First-principles data

r2SCAN gives Chevrel-phase Mo3Te4 a per-axis rms displacement of Mo atoms from equilibrium at 0 K of 0.035 angstrom and a per-axis rms displacement of Te atoms from equilibrium at 0 K of 0.039 angstrom.